Simulation summary

Crystal, Space group, System, Method, Remark, Result
hexagonal CeSF, #194, -, HSE12, -, largest spin moment on one atom 0.974 μB
tetragonal LiBiOSe, #129, -, MGGAC, doubtful, hole mass (harmonic mean over directions) 0.940 m_e
monoclinic Ca₃Zn₂CdS₃Se₃, #8, -, MACE-MPA-0 (machine-learned potential), -, volume 27 Å³/atom
orthorhombic Sc₈AsPBi₆, #71, (100) plane strained biaxially by -1%, DFT-r2SCAN, -, longest distance from Bi to its first shell of neighbours 3.073 Å; strain normal to the (100) plane 0.750 %
tetragonal MgPdPtGe₂, #119, -, r2SCAN+SOC, -, calculated band gap 0.0 eV
cubic TaIrCo₄, #216, "ε_biax = +1.5% in the (001) plane, all other strains zero", DFT-PBEsol, -, "energy relative to the unstrained cell 9.286 meV/atom; mean in-plane stress, positive in tension 8.325 GPa"
orthorhombic SrCa₃Zr₂S₄Te₄, #38, -, SevenNet-l3i5 (machine-learned potential), -, volume 29 Å³/atom
tetragonal Y₂Hf₃NbRh₆, #107, -, PET-OMat-S (machine-learned potential), -, bulk modulus 129 GPa
Ni5GaAs, P4/mmm, on the lattice of Ni5MgAs, DFT-r2SCAN, -, density of states within about 0.2 eV of the Fermi level 0.253 states/eV per atom
tetragonal CaCuAsF, #129, +1% uniaxial strain parallel to [100], DFT-r2SCAN, -, "density of states within about 0.2 eV of the Fermi level 0.411 states/eV per atom; energy relative to the unstrained cell 0.548 meV/atom; uniaxial stress, positive in tension 0.496 GPa"
AuPbSb, F-43m, on the lattice of AuSnSb, PET-OMat-S (machine-learned potential), -, longitudinal speed of sound in a polycrystal 2.971 km/s; transverse speed of sound in a polycrystal 0.991 km/s; elastic Debye temperature 112.3 K
wurtzite-kesterite Ag₂ZnSiS₄, -, at 3 GPa, DFT-r2SCAN, -, volume 20 Å³/atom
rhombohedral Pb₂GeI₆, #166, -, rev-vdW-DF2, -, hole mass (harmonic mean over directions) 1.224 m_e; shear modulus (Hill average) 7.56 GPa; Young's modulus (Hill average) 19.35 GPa; elastic constant C11 29.30 GPa; elastic constant C12 9.48 GPa
monoclinic ScMnO₃, #14, -, DFT-r2SCAN, not the ground state, energy of formation -3.0 eV/atom
rhombohedral TaV₂C₂, #166, "ε_biax = +1.6% in the (112̄0) plane, all other strains zero", PET-MAD-S 1.6 (machine-learned potential), -, "energy relative to the unstrained cell 10.00 meV/atom; mean in-plane stress, positive in tension 8.654 GPa"
orthorhombic Pd₂Pt₆Zr, #44, -, DFT-HSE06, -, energy of formation -0.6 eV/atom